Calculated properties

crystal & space group & system & functional & remark & result \\
\hline
ordered Ba$_{0.75}$Ca$_{0.25}$ & #12 & $\mathrm{Sr_{Ca}}$, 1 out of 8 & HSE06 hybrid DFT & - & DOS near E$_F$ (about ±0.4 eV) 1.429 states/eV per atom \\
CsVI$_3$ (cesium vanadium iodide) & #194 & $\mathrm{v_{I}}$[0], 30 atoms per supercell & DFT (PBEsol) & not the ground state & total spin moment per cell 19 μB; highest spin magnetic moment among all atomic sites 2.892 μB \\
LaPdSi (lanthanum palladium silicide) & #194 & - & HSE12s & - & DOS near E$_F$ (about ±0.2 eV) 0.555 states/eV per atom \\
FrRuF$_6$ (francium ruthenium fluoride) & #166 & (11$\bar{2}$0) slab, 4.1 Å thick film & HISS & - & computed bandgap 4.97 eV \\
MnPdNi3 & C2 & - & MACE-MPA-0 (machine-learned potential) & - & volume 12.4 Å³ per atom \\
monoclinic arsenic(III) telluride & - & vanadium incorporated on the Te sublattice (site 1 of 3), with 16.7% vanadium & BEEF-vdW & doubtful: the moment doesn't fit the electron count, so bands are partly filled on this k-mesh & computed energy of the lowest unoccupied state relative to the highest occupied state 0.000 eV \\
Ge1 O8 Sr1 V2 & #12 & (100) slab, 8.4 Å thick film & HSE06 hybrid DFT & - & surface energy 1.87 J m-2 \\
Pt2InGa3 & Pn-3m & - & N12 & - & volume 18.5 Å³ per atom \\